According to hybrid DFT (HSE06), Ag1 In1 O1 S1 (P2/m) has an average electron effective mass of 0.22 m₀.

At the DFT (r2SCAN) level, a neutral Co-on-Fe antisite in FeCo2Ga (P4/mmm) (32-atom cell) shows an average outward movement of the atoms coordinating the defect site of -0.018 angstrom and a maximum atomic displacement in the host lattice of 0.018 angstrom.

At the DFT (LDA) level, the (11-20) surface of BaIrIn2 (R3m) (7.0 Å film) (remark: doubtful: it includes the strain energy of another functional's geometry) shows a surface formation energy of 0.93 J m⁻².

According to DFT (r2SCAN), a $\mathrm{Ru_{Lu}}^{×}$ center in Ge6 Lu4 Ru7 (Im-3m) (34-atom supercell, elemental reference states) has an energy of formation of 3.12 eV.

According to DFT (LDA), the Ag1 O8 P3(110) surface (C2/m) (film thickness 8.2 Å) has an ionisation energy of 6.47 eV.

At the MACE-MPA-0 (machine-learned potential) level, Ti3NbFe2 (P4/mmm) shows a VRH shear modulus G of 52.36 GPa, a Young's modulus (Voigt–Reuss–Hill average) of 142.2 GPa, an elastic constant C$_{11}$ of 257.1 GPa, an elastic constant C$_{12}$ of 121.1 GPa, an elastic constant C$_{13}$ of 135.5 GPa and an elastic constant C$_{33}$ of 203.5 GPa.

At the DFT (LDA) level, ordered CsCuCdSe$_{1.5}$S$_{0.5}$ (Cm) (remark: doubtful: the cell and its end members may not have kept one structure) shows a mixing energy relative to CsCuCdSe$_2$ and CsCuCdS$_2$ in the Cmme structure of 1.469 meV per atom.

At the hybrid DFT (HSE06) level, a $\mathrm{Vac_{Sc}}^{×}$ center (14-fold site) in O1 Sc4 (Pm-3m) (in the oxygen-rich limit, using a cell of 35 atoms) (remark: doubtful: it includes the strain energy of another functional's geometry) shows an energy of formation of -0.42 eV.

According to MACE-MPA-0 (machine-learned potential), Ag1 Pd2 Sn4 (R-3m) has a formation energy from the elements of -0.32 eV atom⁻¹.

According to PET-OMat-S (machine-learned potential), Co1 La1 Sb2 (P4/nmm) has an average volume per atom of 24.5 Å³ per atom.

According to vdW-DF2, ordered GaSb$_{0.875}$P$_{0.125}$ (P3m1) has a formation energy from the elements of -0.16 eV atom⁻¹.

At the SCAN+rVV10 level, a neutral Y vacancy (13-fold site) in Y8Ru (P-62m) (27-atom cell) shows a DOS near E$_F$ (about ±0.4 eV) of 1.295 states/eV per atom.